- H-terminated 4H-SiC(0001) (one H per surface Si atom), band of the torsion of CH3 bonded to Si (2 modes per cell) at the reacting site after the step Si-H* + SiMe3(NMe2) → Si-SiMe3* + HNMe2, 1.0 nm² cell: rev-vdW-DF2 (remark: the product may have lower forms; less sure, as it couples to atoms that were held) harmonic wavenumber (intensity-weighted mean) 292 cm-1
- Si(001)-(2×1) surface terminated with hydrogen except at the reaction site, band of the wag of SiH2 bonded to Cl and Ge (one mode per cell) at the reacting site after the step SiH2Cl2(g) → SiH2Cl* + Cl* (at neighbouring atoms of two dimers in one row (bare Ge and bare Ge)), 2.4 nm² cell: rev-vdW-DF2 (remark: the product may have lower forms) harmonic wavenumber 775 cm-1
- α-quartz SiO2 [P3221], interstitial O, charge 0, C1 symmetry, local vibrational mode: the 2nd highest of 2, mainly a stretch of Si-O, in a phonon gap: HSE06 at r2SCAN's lattice (remark: its lab check passed, but had no case like this; may lie within the host's longitudinal optical band) harmonic wavenumber 902 cm-1
- β-Si3N4(0001) with 6.0 NH2 and 6.0 NH per nm², band of the N-C stretch of CH3 bonded to N (the 3rd highest in wavenumber of 3 such; 2 modes per cell) at the reacting site after the step N-H* + Hf(NEtMe)4 → N-Hf(NEtMe)3* + HNEtMe, 1.5 nm² cell: PBEsol (remark: such values missed their lab check in r2SCAN+rVV10; the product may have lower forms) harmonic wavenumber (intensity-weighted mean) 990 cm-1
- gaseous MoOS⁺, doublet, cation of: oxosulfidomolybdenum: ωB97X-D3(BJ) harmonic wavenumber (mode 1 of 3 in ascending order) 303 cm-1, harmonic wavenumber (mode 2 of 3 in ascending order) 578 cm-1, harmonic wavenumber (mode 3 of 3 in ascending order) 1118 cm-1
- zinc-blende GaAs [F-43m], As on Ga's site next to C on As's site, charge -1, C3v symmetry, local vibrational mode: the 2nd highest of 2: HSE06 at r2SCAN's lattice (remark: the cell may be too small) harmonic wavenumber (64-site cell, one k-point) 472 cm-1
- IGZO [P2/m, no. 10], Zn monovacancy paired with H at an interstitial site, Ga and Zn ordered in rows, charge -1, Cs symmetry, local vibrational mode: the 2nd highest of 3, a bend or wag of H across its bond to O: PBEsol at r2SCAN's lattice harmonic wavenumber 776 cm-1
- monoclinic HfO2 [P21/c], C on O's site next to Lu on Hf's site, charge +2, at a 3-fold site of O, C1 symmetry, local vibrational mode: the highest of 2, mainly a stretch of O-C: PBEsol at r2SCAN's lattice (remark: its lab check passed, but had no case like this) harmonic wavenumber 1074 cm-1
- HfZrO4 [Pc], C on O's site next to Si on Hf's site, polar orthorhombic phase, Hf and Zr in alternate (001) planes, charge +4, at a 4-fold site of O, C1 symmetry, local vibrational mode: the highest of 5, an asymmetric O-C-Si stretch: RPBE at r2SCAN's lattice (remark: its lab check passed, but had no case like this) harmonic wavenumber 1405 cm-1
- gaseous CCl2⁻, doublet, anion of: dichloromethylene: ωB97X-D3(BJ) harmonic wavenumber (mode 1 of 3 in ascending order) 258 cm-1, harmonic wavenumber (mode 2 of 3 in ascending order) 492 cm-1, harmonic wavenumber (mode 3 of 3 in ascending order) 567 cm-1
- hydroxylated α-Al2O3(0001), with 15.3 bridging OH per nm², band of the O-H stretch of OH bonded to two Al (the higher in wavenumber of 2 such; one mode per cell) at the reacting site before the step O-H* + SiH3(NSi2H6) → O-SiH3* + disilazane, 1.4 nm² cell: r2SCAN+rVV10 (remark: such values missed their lab check in r2SCAN+rVV10) harmonic wavenumber 3865 cm-1, anharmonic wavenumber (Morse estimate) 3677 cm-1, harmonic wavenumber with D in place of H 2813 cm-1
- monoclinic zirconia [P21/c, no. 14], substitutional Sr on the Zr site paired with H at an interstitial site, charge -1, C1 symmetry, local vibrational mode: the highest of 2, mainly a stretch of O-H: HSE06 at r2SCAN's lattice (remark: the structure may be metastable in r2SCAN; rough, as the stretch pulls hard on its neighbours) harmonic wavenumber 3554 cm-1